DFT results

[r²SCAN] MgCN2 (space group Pnma, No. 62), N-site O (site 2 of 2), 1 out of 16: total spin moment per cell = 1 μB, largest local magnetic moment (spin contribution) = 0.215 μB
[r²SCAN] SrB2PtO6 (space group R-3, No. 148), B-site Ge, with 25% germanium: total spin moment per cell = 1 μB, largest local magnetic moment (spin contribution) = 0.167 μB
[rMS-RPBEl] In4Al3As4Sb3 (space group Cm, No. 8), neutral vacant In site (next to 3 As and 1 Sb), 42 atoms/cell (remark: doubtful): total spin moment per cell = 0.102 μB, largest local magnetic moment (spin contribution) = 0.015 μB
[BEEF-vdW] orthorhombic perovskite YGaO3, O-site P (4-fold site), 1 out of 24: total spin moment per cell = 1 μB, largest local magnetic moment (spin contribution) = 0.335 μB